Calculated properties

[r2SCAN+rVV10 and r2SCAN] orthorhombic BaB2Se4 (Cccm): polaron-renormalized hole effective mass = 0.93 m₀
[r2SCAN+U] tetragonal EuMn4Al8 (I4/mmm): paramagnetic Curie–Weiss temperature = -363 K
[r²SCAN] monoclinic Sc2Pd3Au2 (C2/m), Au-197 Mossbauer data: nuclear quadrupole splitting of Au = -1.13 mm/s, main component Vzz of the EFG tensor at Au = -9.52 ×10²¹ V/m², electric field gradient asymmetry η at the gold nucleus = 0.87
[r2SCAN + spin-orbit coupling] orthorhombic Pb2Mn2O5 (Pnma): magnetic anisotropy constant K = 0.29 MJ/m³
[HSE] amorphous MgAl2O4, interstitial Ag (remark: this method missed its lab check; a learned potential made the glass; only 2 of 6 sites gave a value): SD of vertical charge transition level from E_VBM across defect sites (q: +3 → +2) = 0.43 eV
[r2SCAN + spin-orbit coupling] Y3HfFe8 (R3m): magnetic anisotropy constant K = 0.22 MJ/m³, magnetocrystalline energy = 0.034 meV per magnetic atom, anisotropy field = 0.66 T, magnetic hardness parameter κ = 0.62
[r²SCAN] amorphous Te0.87Sb0.13: static k value = 39.142
[r²SCAN] Hf(CN2)2 (Pbcn), at 300 K: a-axis phonon thermal conductivity κph = 3.7 W/mK, κL along b = 1.9 W/mK, κ_lat (c axis) = 2.3 W/mK
[r2SCAN+rVV10 with HSE06 band edges] 1L BiOCl/HfN(100) (remark: the sheet didn't stay whole; this method failed a lab check: a barrier's change between two contacts, against spectra): electron injection barrier = -0.924 eV
[r2SCAN + spin-orbit coupling] Fe3Co2Pt3 (Immm): local orbital moment on Co for spin quantisation along the a axis = 0.064 μ_B, orbital moment μL of Co for b-axis magnetisation = 0.081 μ_B
[r2SCAN+rVV10 shifted to the HSE06 gap] trigonal TlPu2I6 (P-31m): η_max of an ideal 0.5 μm thick solar cell (direct transitions only) = 11.3 %
[HSE06 + spin-orbit coupling] CuAuTeSe3 (P21/m), holes: maximum power factor per unit relaxation time (PF/τ) for Seebeck magnitudes ≥ 100 μV/K at 300 K = 4.4 ×10¹⁰ W/(m K² s)
[r2SCAN+rVV10] monoclinic In2SnTe2 (C2/m), Sn-119 Mossbauer data: electric field gradient asymmetry η at the tin nucleus = 0.18
[r²SCAN] ZrAuZnSn (Pmmm), 197Au Mössbauer spectrum: nuclear quadrupole splitting of Au = 1.92 mm/s, main component Vzz of the EFG tensor at Au = 18.0 ×10²¹ V/m², electric field gradient asymmetry η at the gold nucleus = 0.20
[r²SCAN] triclinic La6SnO12 (P-1): volume per atom = 16.3 A^3/atom
[HSE06 + spin-orbit coupling] In0.1875Al0.8125As0.3125P0.6875/GaAs on GaAs(001): conduction band offset ΔEc (positive if lower in In0.1875Al0.8125As0.3125P0.6875) = -0.007 eV
[r2SCAN+rVV10] tetragonal AgIn2PSe2 (I-4m2): vibrational free energy at 50 K = 26 meV/atom, vibrational free energy at 100 K = 19 meV/atom, vibrational free energy at 200 K = -6 meV/atom, vibrational free energy at 298 K = -43 meV/atom, vibrational free energy at 600 K = -199 meV/atom, vibrational free energy at 1000 K = -465 meV/atom
[HSE] trigonal CaGaTeO6 (P-31c): maximum magnitude of the atomic-sphere moment μ(O) = 0.35 μ_B
[r²SCAN] Hf2Pd2GaBi (I-42d): polaron-renormalized hole effective mass = 0.71 m₀
[r²SCAN] triclinic Bi2Cu5B4O14 (P-1), 300 K: a-axis phonon thermal conductivity κph = 2.2 W/mK, κL along b = 2.3 W/mK, κ_lat (c axis) = 2.3 W/mK
[r²SCAN] tetragonal SrNiIrAs2 (I-4m2), Ir-193 Mossbauer data: nuclear quadrupole splitting of Ir = 0.49 mm/s, main component Vzz of the EFG tensor at Ir = 3.21 ×10²¹ V/m², electric field gradient asymmetry η at the iridium nucleus = 0.00
[r2SCAN + spin-orbit coupling] Ti2Fe3 (I4/mmm): Ti orbital moment for magnetization along the c axis = -0.015 μ_B, local orbital moment on Ti for spin quantisation along the a axis = -0.017 μ_B
[r²SCAN] cubic Na3Pt4Ge4 (I-43m): main component Vzz of the EFG tensor at Pt = -7.46 ×10²¹ V/m², electric field gradient asymmetry η at the platinum nucleus = 0.00
[r2SCAN+rVV10 with HSE06 band edges] FeOCl-type TiNBr, sulfur at the nitrogen position (remark: further charges may be stable): (+1/0) level relative to the valence band maximum = 1.59 eV